Simulation summary

Formula & Symmetry & System & Method & Result \\
\hline
hexagonal Zr$_{5}$Pb$_{3}$Te & P6$_{3}$/mcm & - & DFT (r2SCAN) & unit-cell parameter a 8.847 angstrom; lattice constant c 6.182 angstrom \\
trigonal Hf$_{3}$PtSe$_{8}$ & P-3m1 & neutral Pt-on-Se antisite defect (PtSe) (site 4 of 4), 48-atom cell, from the pure elements & r2SCAN+D3(BJ) & energy of formation 2.0 eV \\